Computed values

With r²SCAN, we obtain for NdScGe (I4/mmm) a crystal density of 5.84 g/cm³, a signed distance to the hull of all other phases (positive above) of -47 meV atom⁻¹ and a total DOS at the Fermi energy of 0.49 per eV per atom.
Calculations on tetragonal Sr2CrMoO6 (I4/m, tetragonal) with r²SCAN yield a formation energy per atom of -2.77 eV/atom.
With r²SCAN, we obtain for a (100)-oriented surface of triclinic Sr8Cr7WO32 (P1, triclinic) (NSP calculation) a surface energy per unit area of 0.38 J/m².
With r²SCAN, we obtain for a (010)-oriented surface of monoclinic Dy5SiS5 (C2/m, monoclinic) a non-dissociative NH3 adsorption energy with the r2SCAN functional of -1.06 eV.